Computed values

MoWCrPdN (space group Pmmm)
functional: OFR2
remark: doubtful: it includes the strain energy of another functional's geometry
formation energy referenced to the P4/mmm phases of Mo2CrPdN and W2CrPdN: -1.126 meV/atom